1. ordered Ge0.375Sn0.375Si0.25 in Cm, monoclinic: DFT (PBEsol) mixing energy relative to Ge3Si5 and Ge3Sn5 in the Cm structure 60.40 meV atom⁻¹